Simulation summary

According to rev-vdW-DF2, breakdown of CH2CN already adsorbed on Ni/Si-terminated NiSi(111) into CH2* and CN* has a r‡(C–C), breaking bond of 2.08 Å, a magnitude of the TS imaginary frequency with the slab atoms held fixed of 288 cm^-1, a transition-state net Bader charge of the adsorbate of -2.56 e and a change in forward activation energy on including zero-point energy of -0.08 eV.
At the rev-vdW-DF2 level, the reaction CH3C(O)CHCCH2* → CH3CO* + CH2CCH* on Si-terminated IrSi(011) (axes b < a < c) shows a r‡(C–C), breaking bond of 2.19 Å, a magnitude of the TS imaginary frequency with the slab atoms held fixed of 341 cm^-1, a transition-state net Bader charge of the adsorbate of -1.54 e and a change in forward activation energy on including zero-point energy of -0.05 eV.
At the rev-vdW-DF2 level, the elementary step CH3CCH* + * → CH3C* + CH* on Al-terminated Al3Ti(110) shows a r‡(C–C), breaking bond of 2.10 Å, a magnitude of the TS imaginary frequency with the slab atoms held fixed of 288 cm^-1, a transition-state net Bader charge of the adsorbate of -2.95 e and a change in forward activation energy on including zero-point energy of -0.06 eV.
According to rev-vdW-DF2, the fragmentation of an adsorbed star-shaped C4 cluster into adsorbed CCC and a carbon adatom on silicon-terminated CoSi2(111) (star-C4: three bare carbon atoms around a fourth) (remark: the surface itself rearranges) has a r‡(C–C), breaking bond of 1.84 Å, a magnitude of the TS imaginary frequency with the slab atoms held fixed of 459 cm^-1, a transition-state net Bader charge of the adsorbate of -3.57 e and a change in forward activation energy on including zero-point energy of -0.07 eV.
At the rev-vdW-DF2 level, the reaction cyclo[CCCHCHCHCH]* → CCHCHCHCHC* on Si-terminated C54-TiSi2(111) (remark: the surface itself rearranges; a much lower path may exist) shows a r‡(C–C), breaking bond of 1.85 Å, a magnitude of the TS imaginary frequency with the slab atoms held fixed of 243 cm^-1, a transition-state net Bader charge of the adsorbate of -2.65 e and a change in forward activation energy on including zero-point energy of -0.12 eV.
At the rev-vdW-DF2 level, splitting of CH3C(C)CHC(C)CH3* into CH3C(C)CH* and CH3CC* on the (0001) face of ruthenium with preadsorbed nitrogen at 3.9 × 10¹⁴ cm⁻² (1.02 nm² surface supercell) (remark: the layer rearranges into a higher form than its reference, and a lower one may exist; the search may have missed a lower arrangement of the layer) shows a r‡(C–C), breaking bond of 2.10 Å, a magnitude of the TS imaginary frequency with the slab atoms held fixed of 381 cm^-1, a transition-state net Bader charge of the adsorbate of -1.05 e and a change in forward activation energy on including zero-point energy of -0.11 eV.
According to rev-vdW-DF2, isomerization of the cyclic adsorbate cyclo[CCHCHCHCH]* to ring-opened CHCHCHCHC* on Co(0001) has a r‡(C–C), breaking bond of 1.86 Å, a magnitude of the TS imaginary frequency with the slab atoms held fixed of 365 cm^-1, a transition-state net Bader charge of the adsorbate of -0.85 e and a change in forward activation energy on including zero-point energy of -0.04 eV.
According to rev-vdW-DF2, the reaction cyclo[CCCHCHCH]* → CCHCHCHC* on Mo(110) precovered with 10.7 O per nm² (1.12 nm² cell) (remark: the layer has a lower arrangement that the search missed; the barrier may be far too high, as the path may not begin at the reactant's lowest pose; the layer rearranges into a higher form than its reference, and a lower one may exist) has a r‡(C–C), breaking bond of 2.13 Å, a magnitude of the TS imaginary frequency with the slab atoms held fixed of 215 cm^-1, a transition-state net Bader charge of the adsorbate of -1.17 e and a change in forward activation energy on including zero-point energy of -0.08 eV.